First-principles data

crystal & system & method & remark & result \\
\hline
freestanding (011)-oriented HfO$_{2}$ thin film 8 cation layers thick, cut from the ferroelectric orthorhombic Pca2_1 phase & polar axis along c, 1×2 supercell, 1 O²⁻ transferred from the negative to the positive surface per 74 Å² & r2SCAN on r2SCAN+rVV10 geometries & not checked against measurements & surface energy (mean of both faces) 1.73 J/m^2; ΔE$_{tot}$ w.r.t. the bulk P21/c phase 563.3 meV per cation; ΔE$_{bulk}$ of the parent phase relative to the m-phase (P21/c) 61.7 meV per cation; vacuum level offset ΔE$_{vac}$ (positive polar face minus negative polar face) -0.23 eV \\
a free-standing (100) film of 8 cation layers cut from tetragonal (P42/nmc) ZrO2 & indexed on a 3.6 × 3.6 × 5.2 Å cell, with 1 HF taken up on each face per 37 Å² cell & r2SCAN+rVV10 & not checked against measurements & surface energy (mean of both faces, relative to the crystal and free HF at 0 K) 0.66 J/m^2; relative energy ΔE taking the bulk m-phase (P21/c) and isolated HF at 0 K as zero 254.4 meV per cation; ΔE$_{bulk}$ of the parent phase relative to the m-phase (P21/c) 60.9 meV per cation \\
a free-standing (110) film of 6 cation layers cut from tetragonal (P42/nmc) Hf0.5Zr0.5O2 & indexed on a 3.6 × 3.6 × 5.2 Å cell, Hf and Zr in alternate planes, with 1 H2O taken up on each face per 26 Å² cell & one-shot HSE06 on r2SCAN+rVV10 orbitals and geometries & the same calculation in r2SCAN+rVV10 missed its lab check; it may have no barrier to the lower form; only metastable & surface energy (mean of both faces, relative to the crystal and free H2O at 0 K) 0.75 J/m^2; E$_{ads}$ per H$_{2}$O on the clean slab (negative if exothermic) -1.735 eV \\